Calculated properties

compound; system; theory; result
gaseous InMe2(vinyl); name: dimethyl(vinyl)indium; ωB97M-V without VV10//ωB97X-D3(BJ); net dipole moment 0.19 D
Zn–Ge pair (neutral atoms, isolated); lowest electronic state found, positive when Ge carries the partial positive charge; scalar-relativistic r2SCAN; "net electric dipole at a pair distance of 0.6 Å 0.99 D; net electric dipole at a pair distance of 0.7 Å 0.55 D; net electric dipole at a pair distance of 0.8 Å -0.24 D; net electric dipole at a pair distance of 0.9 Å 0.18 D; net electric dipole at a pair distance of 1 Å 0.01 D; net electric dipole at a pair distance of 1.1 Å 0.40 D"
gaseous SeCl(OH); -; PBE0-D3(BJ); "magnitude of the dipole moment 1.77 D; E(HOMO) -6.83 eV; calculated HOMO/LUMO gap, ΔEH-L 4.79 eV; zero-point vibrational energy (ZPVE) 40.4 kJ/mol; standard entropy S° at 298 K 298 J/(mol K); wavenumber of the strongest IR-active mode in the harmonic approximation 470 1/cm"
gaseous Nb(NtBu)(OMe)3; -; PBE0-D3(BJ); "magnitude of the dipole moment 1.77 D; E(HOMO) -7.12 eV; calculated HOMO/LUMO gap, ΔEH-L 6.79 eV; zero-point vibrational energy (ZPVE) 660.9 kJ/mol; standard entropy S° at 298 K 568 J/(mol K); wavenumber of the strongest IR-active mode in the harmonic approximation 1161 1/cm"